First-principles data

With DFT (PBE), we obtain for triclinic SnSiGe<sub>2</sub>O<sub>8</sub> in P-1, no. 2 a K<sub>0</sub> of 209 GPa.